First-principles data

Nb<sub>2</sub>Mo<sub>2</sub>GeSi<sub>7</sub> (P4mm, No. 99) | LAK | enthalpy of formation: -0.31 eV/atom
strontium zirconium oxide (Pnma, No. 62) | vdW-DF-C09 | enthalpy of formation: -3.65 eV/atom; vs experimental value: formation enthalpy -422.6 kcal/mol (298 K)
MgZn2O3 (Cmc21) | DFT (r2SCAN) (remark: doubtful: it includes the strain energy of another functional's geometry) | enthalpy of formation: -2.08 eV/atom
aluminum gallium nitride (AlGa<sub>5</sub>N<sub>6</sub>) (P3m1, No. 156) | PET-MAD-S 1.6 (machine-learned potential) | enthalpy of formation: -0.84 eV/atom
GeSiO4 (Cmmm) | DFT (r2SCAN) | enthalpy of formation: -2.33 eV/atom
TiSnS<sub>3</sub>Se (P3m1, No. 156) | DFT (PBE) (remark: doubtful: it includes the strain energy of another functional's geometry) | enthalpy of formation: -0.74 eV/atom
Sr6Y2Fe4O15 (C2) | PBE+U | enthalpy of formation: -2.80 eV/atom
CdHgZn3S5 (R3m) | DFT (LDA) (remark: doubtful: it includes the strain energy of another functional's geometry) | enthalpy of formation: -0.68 eV/atom
BaSrHfPbO<sub>6</sub> (F-43m, No. 216) | SCAN | enthalpy of formation: -2.81 eV/atom
Ni<sub>2</sub>BO<sub>3</sub>F (Pnma, No. 62) | PBE+U | enthalpy of formation: -2.08 eV/atom
B2NSb (Cmm2) | PBE+D3(BJ) | enthalpy of formation: 0.64 eV/atom
tungsten molybdenum telluride (WMo<sub>3</sub>Te<sub>8</sub>) (Pmm2, No. 25) | DFT (PBE) (remark: doubtful: it includes the strain energy of another functional's geometry) | enthalpy of formation: -0.23 eV/atom
vanadium nickel silicide (VNi<sub>3</sub>Si<sub>8</sub>) (Cmmm, No. 65) | DFT (PBE) | enthalpy of formation: -0.23 eV/atom
Cd<sub>3</sub>S<sub>2</sub>Se (P3m1, No. 156) | DFT (r2SCAN) | enthalpy of formation: -0.80 eV/atom
lead titanium tin oxide (Pb<sub>2</sub>TiSnO<sub>6</sub>) (Pmm2, No. 25) | DFT (LDA) (remark: doubtful: it includes the strain energy of another functional's geometry) | enthalpy of formation: -2.05 eV/atom
Cd<sub>2</sub>AsCl (R3m, No. 160) | DFT (PBEsol) | enthalpy of formation: -0.33 eV/atom